Formula & Symmetry & Method & Result \\
\hline
MnAlB & C2/m & DFT-r2SCAN & lattice constant a 7.531 Å; lattice constant b 2.927 Å; lattice constant c 5.600 Å; density 4.990 g/cm³; mean distance to the nearest neighbour 1.981 Å; β of the conventional cell 91.42 ° \\
MoRh₂Al₃ & P4/mmm & DFT-r2SCAN & lattice constant a 2.952 Å; lattice constant c 9.525 Å; density 7.655 g/cm³; mean distance to the nearest neighbour 2.594 Å; mean distance from Rh to its 8 nearest neighbours 2.569 Å \\